Simulation summary

B1 indium(III) phosphide, Ag_In, 12.5% Ag by hybrid DFT (HSE06) -> density of states within about 0.4 eV of the Fermi level 0.371 states/eV per atom
Ru2RhNi2Al5 [P4mm, #99], neutral V_Ru (14-fold site), 40-atom cell by DFT (LDA) -> density of states within about 0.4 eV of the Fermi level 0.427 states/eV per atom
ScInAl2N4 [P3m1, #156], (11-20)-oriented surface, 6.6 Å film by HSEsol -> calculated band gap 2.64 eV
NiAuSnSb [P3m1, #156] by HISS -> density of states within about 0.4 eV of the Fermi level 0.281 states/eV per atom
Zr3InN2 [P63/mmc], neutral Zr vacancy (3-fold site), 36-atom cell, from the pure elements by DFT-PBEsol -> defect formation energy 2.86 eV
Mo2NiAl5 [P4/mmm], W substituting for Mo (next to 12 Al), 1 in 8 by DFT (r2SCAN) (remark: doubtful: the cells may be in different spin or electronic states, so their differences needn't come from the stated change) -> lattice constant a 3.743 Å, lattice constant c 8.190 Å, mean distance from the doped site to its 12 nearest neighbours 2.784 Å, change in volume per atom 0.086 %
Au2Cu3Al2 [C2/m, #12], (0 0 1)-oriented surface, 6.3 Å film by DFT-PBEsol -> surface energy 1.31 J/m2
SrAuGa2Sn [Imm2, #44] by AM05 -> density of states within about 0.2 eV of the Fermi level 0.317 states/eV per atom
VB2F8 [C2/m, #12], neutral Li_i, 33-atom cell, from the pure elements by BEEF-vdW (remark: doubtful: it includes the strain energy of another functional's geometry) -> defect formation energy -0.80 eV
RbCl2 [I4/mmm, #139], (1 0 0)-oriented surface, 4.5 Å film by DFT (LDA) -> electron affinity 3.74 eV
SeS (selenium monosulfide) [P1, #1], Cl_Se (site 1 of 3), 1 in 12 by SCAN0 (remark: doubtful) -> calculated widest gap near the Fermi level 2.379 eV
Co5Pt2 [C2/m, #12], (1 0 0)-oriented surface, 8.0 Å film by PBEsol+DMFT -> largest lasting moment of a d shell in the paramagnet 1.680 μB, largest instantaneous moment of a d shell 1.921 μB, mass enhancement of the quasiparticles 4.589
SnGe12Si3 [P3m1], neutral Ge vacancy (site 5 of 12), 64-atom cell, from the pure elements by PET-OMat-S (machine-learned potential) -> defect formation energy 2.48 eV
FeAg5PdCu2 [Fmm2, #42] by DFT-PBEsol -> volume 14.8 Å³/atom
Rh7Sn [Fm-3m, #225], Si_Sn, 1 in 4 by DFT (r2SCAN) -> lattice constant a 7.678 Å, mean distance from the doped site to its 12 nearest neighbours 2.647 Å, change in volume per atom -1.535 %
HgSiO3 [R-3c, #167] by DFT (r2SCAN) -> hole mass (harmonic mean over directions) 2.364 m_e, median energy of the optical transitions 10.07 eV
Fe5Ga [Cmmm, #65], (1 0 0)-oriented surface, 7.8 Å film by DFT-PBEsol -> density of states within about 0.2 eV of the Fermi level 0.997 states/eV per atom, spin polarisation near the Fermi level -25.10 %, largest spin moment on one atom 2.558 μB
BaPd2P2 [Cmme, #67], Ni_Pd (4-fold site), 1 in 12 by PET-OMat-S (machine-learned potential) -> substitution energy 0.35 eV
Fe5Sn [C2/m, #12], (0 1 0)-oriented surface, 8.2 Å film by HSE12s -> calculated band gap 0.00 eV
SrMg2F6 [P-31m, #162], (11-20)-oriented surface, 7.9 Å film by DFT (LDA) -> electron affinity 2.31 eV
Zr3TaS8 [R-3m, #166] by optB88-vdW -> density of states within about 0.4 eV of the Fermi level 0.316 states/eV per atom
La3Ir8In [R3m, #160], Sn_In, 1 in 4 by hybrid DFT (HSE06) -> density of states within about 0.4 eV of the Fermi level 0.672 states/eV per atom
Tl2Se5 [C2/m, #12], (1 1 0)-oriented surface, 12.3 Å film by BEEF-vdW -> calculated band gap 0.89 eV
GaAl2P3 [P3m1], Ge substituting for Ga (site 2 of 2), 1 in 8 by DFT-PBEsol (remark: doubtful: the moment doesn't fit the electron count, so bands are partly filled on this k-mesh) -> net spin moment of the cell 0.556 μB, largest spin moment on one atom 0.068 μB